Computed values

| formula | system | theory | remark | bond distance R(O–Si) [Å] | length of the O-W bond to the adsorbed species [Å] | r(H···A) as hydrogen-bond acceptor from O–H [Å] |
|---|---|---|---|---|---|---|
| non-crystalline SiO₂ carrying 4.1 OH per nm² of surface | surface O atom (bonded to Si, and to W of the adsorbate; accepting an H bond from O; 0.6 Å below the adsorbate-free surface's top heavy atom) beside the adsorbed product of the step O-H* + O-W(NtBu)2(NMe2)* → (O)2W(NtBu)2* + HNMe2 (earlier: W(NtBu)2(NMe2)2 binds at O-H and loses NMe2 as HNMe2), adsorbed at a surface density of 0.69 × 10¹⁴ per cm² | r2SCAN+rVV10 | one small patch, and a learned potential made the glass; the surface is metastable, as it has a lower form; the product may have lower forms | 1.63 | 1.96 | 2.05 |